## wurtzite LaN
r2SCAN+rVV10 results
calculated VBM–CBM gap: 1.40 eV